Crystal & Method & Remark & Reaction energy relative to isolated adsorbed species, without coadsorbate interactions [eV] \\
\hline
CHNC(CH₃)NC(a) → CNC(CH₃)NC(a) + H(a) on the Ru(0001) facet & r²SCAN+rVV10//rev-vdW-DF2 & not checked against measurements & -0.33 \\